DFT results

DFT-r2SCAN predicts that N on Se's site next to a vacancy of Se in zinc-blende ZnSe [F-43m] has a metastable E(+/0) - E_VBM of 1.80 eV and a metastable E(0/-) - E_VBM of 0.84 eV.
r2SCAN with HSE06 band edges gives a titanium self-interstitial in tetragonal lead titanium oxide an E(4+/3+) - E_VBM of 1.61 eV, an E_CBM - E(4+/3+) of 1.45 eV, an E(+/0) - E_VBM of 2.83 eV and an E_CBM - E(+/0) of 0.23 eV.